{"formula": "thermal ALD of CoAl on Al/Co-terminated CoAl(110) from CoCp2, then Al(N(CH3)2)3, then H2", "case": "doses: 10 Pa for 2 s then 100 Pa for 10 s then 100 Pa for 10 s, with 5 s purges", "xc": "a mean-field microkinetic model on r2SCAN+rVV10//rev-vdW-DF2 (worse than guessing on published processes)", "remark": "this model missed its lab check; the model has no sink for the precursor's carbon, so any that stays limits growth; the slab's lower magnetic state isn't used; self-limited growth, off the film's composition, with solid Al4C3 favoured", "net Al deposition per ALD cycle at 300 °C [atoms/nm²]": 1.6, "net Co deposition per ALD cycle at 300 °C [atoms/nm²]": 0.27}
{"formula": "thermal-mode ALD of Al3Ti, step 1 TiF4, step 2 AlI3, step 3 H2, on the Al-terminated Al3Ti(110) growth surface", "case": "doses: 10 Pa for 2 s then 100 Pa for 10 s then 100 Pa for 10 s, with 5 s purges", "xc": "a mean-field microkinetic model on r2SCAN+rVV10//rev-vdW-DF2 (worse than guessing on published processes)", "remark": "this model missed its lab check; no growth of Al3Ti; that may be false, as this functional puts deposition too far uphill", "net Al deposition per ALD cycle at 300 °C [atoms/nm²]": 0.00, "net Ti deposition per ALD cycle at 300 °C [atoms/nm²]": 0.00}
{"formula": "thermal-mode ALD of RuAl, step 1 RuO4, step 2 Al(CH3)3, step 3 H2, on the Al-terminated RuAl(100) growth surface", "case": "doses: 10 Pa for 2 s then 100 Pa for 10 s then 100 Pa for 10 s, with 5 s purges", "xc": "a mean-field microkinetic model on r2SCAN+rVV10//rev-vdW-DF2 (worse than guessing on published processes)", "remark": "this model missed its lab check; saturation is unsure, as dense layers rebuild the surface; no growth of RuAl, with solid Al2O3 favoured; that may be false, as this functional puts deposition too far uphill; not yet steady", "net Al deposition per ALD cycle at 100 °C [atoms/nm²]": 0.00, "net Ru deposition per ALD cycle at 100 °C [atoms/nm²]": 0.00}
{"formula": "thermal ALD of CuAl2 on Al-terminated θ-CuAl2(001) from [Cu(Me-amd)]2, then Al(CH3CH(CH2)CH3)3", "case": "doses: 10 Pa for 2 s then 100 Pa for 10 s, with 5 s purges, Me-amd: N,N'-dimethylacetamidinate", "xc": "a mean-field microkinetic model on rev-vdW-DF2 (worse than guessing on published processes)", "remark": "this model missed its lab check; growth from the precursor alone may be false; the precursor already loosens a ligand as it lands; the model has no sink for the precursor's carbon, so any that stays limits growth; saturation is unsure, as dense layers rebuild the surface; growth, off the film's composition, with solid C favoured; the co-reactant alone keeps depositing its own metal", "net Al deposition per ALD cycle at 300 °C [atoms/nm²]": 0.085, "net Cu deposition per ALD cycle at 300 °C [atoms/nm²]": 0.19}
{"formula": "thermal ALD of IrAl on Al/Ir-terminated IrAl(110) from IrCp(CO)2, then Al(CH3)2Cl, then H2", "case": "doses: 10 Pa for 2 s then 100 Pa for 10 s then 100 Pa for 10 s, with 5 s purges", "xc": "a mean-field microkinetic model on r2SCAN+rVV10//rev-vdW-DF2 (worse than guessing on published processes)", "remark": "this model missed its lab check; the model has no sink for the precursor's carbon, so any that stays limits growth; saturation is unsure, as dense layers rebuild the surface; no growth of IrAl, with solid C favoured; that may be false, as this functional puts deposition too far uphill", "net Al deposition per ALD cycle at 100 °C [atoms/nm²]": 0.00, "net Ir deposition per ALD cycle at 100 °C [atoms/nm²]": 0.00}
{"formula": "thermal ALD cycle for Al3Ta on the Al-terminated (110) face of Al3Ta (first half-cycle Ta((CH3)3CN)(N(CH3)2)3, second half-cycle Al(CH3)3)", "case": "doses: 10 Pa for 2 s then 100 Pa for 10 s, with 5 s purges", "xc": "a mean-field microkinetic model on RPBE//rev-vdW-DF2 (worse than guessing on published processes)", "remark": "this model missed its lab check; growth from the precursor alone may be false; the model has no sink for the precursor's carbon, so any that stays limits growth; the cycles deposit an excess of the co-reactant's metal; the co-reactant alone keeps depositing its own metal", "net Al deposition per ALD cycle at 400 °C [atoms/nm²]": 10, "net Ta deposition per ALD cycle at 400 °C [atoms/nm²]": 0.00}
{"formula": "RhAl-on-RhAl(110) atomic layer deposition (thermal, Al/Rh-terminated substrate, Rh(C5H7O2)3 → AlI3 → H2)", "case": "doses: 10 Pa for 2 s then 100 Pa for 10 s then 100 Pa for 10 s, with 5 s purges, acac: acetylacetonate", "xc": "a mean-field microkinetic model on rev-vdW-DF2 (worse than guessing on published processes)", "remark": "this model missed its lab check; the model has no sink for the precursor's carbon, so any that stays limits growth; no growth of RhAl, with solid Al2O3 favoured; that may be false, as this functional puts deposition too far uphill", "net Al deposition per ALD cycle at 400 °C [atoms/nm²]": 0.065, "net Rh deposition per ALD cycle at 400 °C [atoms/nm²]": 0.065}
{"formula": "thermal ALD of TiAl on Al-terminated γ-TiAl(110) from TiCpCl3, then Al(CH3)3, then H2", "case": "doses: 10 Pa for 2 s then 100 Pa for 10 s then 100 Pa for 10 s, with 5 s purges", "xc": "a mean-field microkinetic model on r2SCAN+rVV10//rev-vdW-DF2 (worse than guessing on published processes)", "remark": "this model missed its lab check; the model has no sink for the precursor's carbon, so any that stays limits growth; saturation is unsure, as dense layers rebuild the surface; the slab's lower magnetic state isn't used; no growth of TiAl, with solid C favoured; that may be false, as this functional puts deposition too far uphill; not yet steady", "net Al deposition per ALD cycle at 300 °C [atoms/nm²]": 0.20, "net Ti deposition per ALD cycle at 300 °C [atoms/nm²]": 0.00}
{"formula": "thermal ALD recipe for NiAl on NiAl(110) (Al/Ni termination, pulse 1: Ni(acac)2, pulse 2: AlH(CH3)2)", "case": "doses: 10 Pa for 2 s then 100 Pa for 10 s, with 5 s purges, acac: acetylacetonate", "xc": "a mean-field microkinetic model on r2SCAN+rVV10//rev-vdW-DF2 (worse than guessing on published processes)", "remark": "this model missed its lab check; the model has no sink for the precursor's carbon, so any that stays limits growth; saturation is unsure, as dense layers rebuild the surface; no growth of NiAl, with solid C favoured; that may be false, as this functional puts deposition too far uphill", "net Al deposition per ALD cycle at 100 °C [atoms/nm²]": 0.00, "net Ni deposition per ALD cycle at 100 °C [atoms/nm²]": 0.00, "net Al deposition per ALD cycle at 200 °C [atoms/nm²]": 0.00, "net Ni deposition per ALD cycle at 200 °C [atoms/nm²]": 0.00}
{"formula": "thermal ALD of Al3Sc on Al/Sc-terminated Al3Sc(111) from Sc(N(CH3)2)3, then Al(CH3)3, then H2", "case": "doses: 10 Pa for 2 s then 100 Pa for 10 s then 100 Pa for 10 s, with 5 s purges", "xc": "a mean-field microkinetic model on RPBE//rev-vdW-DF2 (worse than guessing on published processes)", "remark": "this model missed its lab check; growth from the precursor alone may be false; the model has no sink for the precursor's carbon, so any that stays limits growth; saturation is unsure, as dense layers rebuild the surface; no growth of Al3Sc, with solid C favoured; that may be false, as this functional puts deposition too far uphill", "net Al deposition per ALD cycle at 200 °C [atoms/nm²]": 0.00, "net Sc deposition per ALD cycle at 200 °C [atoms/nm²]": 0.00}